Simulation summary

Hf2N2S [Immm] / DFT-r2SCAN / energy relative to the P63/mmc phase 40.23 meV atom⁻¹
Ti2AlN [R-3m] / BEEF-vdW (remark: doubtful: it includes the strain energy of another functional's geometry) / energy relative to the P63/mmc phase 61.70 meV atom⁻¹